{"formula": "CoTe", "sg": "P63/mmc", "xc": "DFT-PBE", "N(E) within ~0.2 eV of E_F [states/eV per atom]": 0.908, "mean Fermi speed [10⁵ m/s]": 3.334}